First-principles data

crystal, case, functional, Wiberg bond order from Fe to the ligand's ring N, Wiberg bond order from Fe to hydroxide, lowest Wiberg bond order from Fe to water, highest Wiberg bond order from Fe to water
[Fe(C₃H₄N₂)₂(OH)(H₂O)₃]²⁺ complex in water, "octahedral, sextet, ligand bound by 2 ring N, protonated at ring N ×2; ligand, in any protonation state: pyrazole", ωB97M-V/SMD//B3LYP-D4 with no outer waters, 0.29, 0.65, 0.16, 0.19